Computed values

Compound; Symmetry; Case; Method; Remark; Result
non-crystalline Ga-Zn oxide of metal composition Ga:Zn = 1:2; -; "O atom (bonded to 1 Ga and 3 Zn; 3.51 Å from the defect) at an O vacancy (charge 0; the missing O was bonded to 1 Ga and 2 Zn; nearest metals Ga at 1.5 Å, Zn at 1.5 Å, Zn at 2.1 Å, Ga at 3.2 Å and Zn at 3.4 Å)"; LAK on r²SCAN geometries; "such values missed their lab check; a learned potential made the glass"; ¹⁷O quadrupolar coupling constant C_Q -2.31 MHz
SiO2 on pseudomorphic Si0.5Ge0.5(001) with the in-plane lattice constant of Si; -; Si dangling bond (backed by two Si and one Ge, a model of the Pb1 centre) near the interface, 1.0 Å into the Si0.5Ge0.5 from interface 1, total charge 0, reaction: Si• + H2O → Si-OH + H; HISS; "one path at one site in one model; the bonds that change differ from those named; the released atom ends up bonded, not free; an end point may not be fully relaxed; the products have a lower arrangement; the end differs between HSE06 and r2SCAN; not checked against measurements"; "reverse barrier 1.39 eV; energy of reaction (final minus initial state) 0.52 eV"
zinc-blende cadmium(II) sulfide; -; Pd interstitial; DD-RSH-CAM; "a lower state may be missing; a further charge may be stable; this method missed its lab check"; q_min (lowest stable charge state) 0.00 e
β-Si3N4; P63/m; Tc on Si's site, net spin 2 μB at charge -3 and 3 μB at charge -4, in a metastable form at charge -3; r²SCAN; "one charge is never the lowest (negative U); an unsure charge correction; such energies were too low in their lab check"; "vertical emission energy for radiative electron capture at charge state -3 0.68 eV; vertical photoionisation energy for electron release from charge state -4 2.99 eV; vertical photoluminescence energy for hole capture at charge -4 1.99 eV; vertical hole photoionization energy of the defect in charge state -3 4.30 eV"
model 2 of an amorphous SiO2 film on amorphous InGaZnO4; -; "In atom (bonded to 5 O at 2.05 to 2.16 Å; 3.0 Å from the defect's centre; 1.3 Å into the amorphous InGaZnO4 from the interface) at an O vacancy with added H (charge +1; 0.1 Å into the amorphous SiO2 from the interface) in a stack"; r²SCAN ΔSCF on HSE06 geometries; "atoms' shifts narrowly missed their lab check; one small model of the interface; includes a wider rearrangement of the stack"; In 3d core-level shift with respect to the mean binding energy in the interior of a-InGaZnO4 without the defect 0.54 eV
reactant complex (RC) of the oxidative addition RhCl(CO)(g) + PH3(g) → RhH(PH2)Cl(CO)(g); -; triplet multiplicity; r²SCAN-D4//ωB97X-D3(BJ); not checked against measurements; enthalpy relative to the separated reactants at 298 K -107.4 kJ mol⁻¹
fluorinated monoclinic HfO2(-111) surface (18.3 F/nm²); -; "C atom (in CH3Al; bonded to 3 H and Al) of reacted AlHMe2 (split into CH3Al (on F) and CH4 (with no bond to the surface)), surface concentration Γ = 0.76 nm⁻²"; r²SCAN+rVV10; "the surface is metastable, as it has a lower form; other products may be lower"; "d_C-H 1.09 angstrom; d_C-Al 1.91 angstrom; height z (z = 0 at the top heavy atom of the adsorbate-free surface) 2.5 angstrom"
yttrium-doped HfO2 in the polar Pca2_1 phase, Y on 6.25% of cation sites with compensating V_O on 1.56% of O sites; -; -1% biaxially strained (001) film, disorder represented by a single Hf30Y2O63 SQS, concerted polarization flip, polar and spacer layers exchanging roles; GGA-PBEsol; "the same calculation in r2SCAN+rVV10 missed its lab check; real films switch at far lower fields"; "forward-switching intrinsic Ec, from the steepest gradient of the energy–polarization path 13.9 MV/cm; intrinsic switching field from the maximum slope of the energy path, backward 10.4 MV/cm"
ZrF4 (amorphous); -; reaction Zr* + 4 F* + 3 H2(g) → Zr vacancy + ZrH3F(g) + 3 HF(g) at a top Zr atom (originally bonded to 6 F), 1.39 nm² supercell; RPBE//r²SCAN+rVV10; "r2SCAN+rVV10 missed its lab check on which materials etch; one site of one small amorphous model"; overall reaction energy per removed atom 8.02 eV
aqueous-phase breaking of the Si-H bond of SiH(OH)2-H by the F⁻ ion; -; 3 additional explicit H₂O, etchant at 1 mol L⁻¹, associative reaction path; PBE0-D3(BJ)/SMD//B3LYP-D4; this method missed its lab check; "Gibbs free energy of the reactant complex relative to the separated reactants at 25 °C 12.2 kJ mol⁻¹; ΔG‡(TS1) vs. separated reactants (Si–F formation, 25 °C) 46.3 kJ mol⁻¹; ΔG(INT1, adduct) at 25 °C relative to separated reactants 31.2 kJ mol⁻¹; ΔG(isolated reactants → transition state 2) for cleavage of the Si–H bond at 25 °C 68.8 kJ mol⁻¹; free energy of intermediate 2, with the bond cleaved and a new group on the centre, relative to the isolated reactants at 25 °C 42.4 kJ mol⁻¹; ΔG(separated reactants → product complex) at 25 °C -57.4 kJ mol⁻¹"
clean Y2O3(111) surface of the bixbyite phase; -; ligand transfer O* + MoF6 → O-MoF5* + F*, which hands F to a top Y atom (originally bonded to 5 O), 1.94 nm² supercell; r²SCAN+rVV10; not checked against measurements; ΔE_ads before reaction (negative if bound) -3.32 eV
reaction Ni(CH2CHCH2)2* → Ni(CH2CHCH2)* + CH2CHCH2* on Ni-terminated δ-Ni2Si(100) (axes b < a < c) precovered with 2.9 CH2CHCH2 per nm²; -; supercell area of 1.05 nm²; RPBE//rev-vdW-DF2; "the saddle has no imaginary mode on a rigid slab; the reactant is unbound in this method, so this means little"; energy barrier for the surface reaction from the adsorbed initial state 0.98 eV
amorphous In-Ga-Zn oxide (In:Ga:Zn = 1:2:1); -; "Zn atom (with a share of the trapped electrons; neighbours O at 1.94, 2.09 and 2.33 Å; nearest metal Ga at 2.49 Å; 1.63 Å from the defect) at an O vacancy (charge 0; the missing O was bonded to 2 Ga and 1 Zn; nearest metals Zn at 1.6 Å, Ga at 1.7 Å, Ga at 2.3 Å, Ga at 2.8 Å and Zn at 3.7 Å)"; r²SCAN; "not checked against measurements; a learned potential made the glass; with the core hole its sign may differ"; "initial-state Zn 1s core-level binding energy shift relative to the Zn average in the defect-free film 0.38 eV; initial-state Zn 1s core-level binding energy shift relative to the same atom in the defect-free structure 0.47 eV"
O_i near the interfaces of Hf0.5Zr0.5O2 with a SiO2 interlayer on Si(001); -; 4.6 Å into the amorphous Hf0.5Zr0.5O2 from interface 3, the second interface of SiO2 with Hf0.5Zr0.5O2, bonded to 1 Hf + 2 Zr at charge -2; TASK; "one site in one model; shallow levels aren't counted"; most stable charge state over the full Si bandgap -2 e
gas-phase dissociative ionization e⁻ + CoCp(SMe2) → CoCp + Me2S⁺ + 2 e⁻; -; -; PBE0-D3(BJ)//ωB97X-D3(BJ); not checked against measurements; thermochemical threshold at 0 K 9.90 eV
AlCpCl adsorbed on Al-terminated Ni2Al3(10-11); -; -; r²SCAN+rVV10//rev-vdW-DF2; the same calculation in rev-vdW-DF2 missed its lab check; reaction energy to form it from solid aluminum and gaseous CH4, HCl and H2 3.81 eV